Task: estimate the r2SCAN+rVV10 result for the etch step (*Si)3SiF + HCl(g) → (*Si)2SiClF + *SiH (HCl breaking the Si-Si back bond) on Si(111) capped by a monolayer of H, one on each topmost Si (1.15 nm² supercell) (remark: not checked against measurements).
Answer: adsorption energy before reaction (negative if bound) -0.21 eV and reaction energy relative to the separated reactants -0.19 eV

Task: estimate the r2SCAN+rVV10 result for the etch step (*O)2SiF2 + CF4(g) → (*O)SiF3 + *OCF3 (CF4 breaking the Si-O back bond) on α-quartz SiO2(0001) slab at a geminal hydroxyl coverage of 9.7 OH/nm² (cell area 1.44 nm²) (remark: not checked against measurements).
Answer: reactant adsorption energy (negative if bound) -0.21 eV, product energy relative to the separated reactants 1.65 eV and reaction energy ΔE at the best site identified (product minus isolated reactants) 0.99 eV